Calculated properties

[r²SCAN ΔSCF] wurtzite ZnO (P63mc), Cu on Zn's site next to Sn on Zn's site, charge +1, atom: Sn with 4 O at 1.95 to 2.04 Å, part of the defect (remark: such values missed their lab check, which had only other elements): Sn 3d initial-state CLS vs. Sn_Zn (q = +2) = -0.60 eV
[r²SCAN ΔSCF] diamond cubic Si (Fd-3m), N on Si's site next to Sn on Si's site, charge +1, atom: Sn with 1 N at 2.41 Å and 3 Si at 2.57 Å, part of the defect (remark: such values missed their lab check, which had only other elements; one k-point can split like atoms by about 0.3 eV): Sn 3d initial-state CLS vs. Sn_Si (q = 0) = 1.07 eV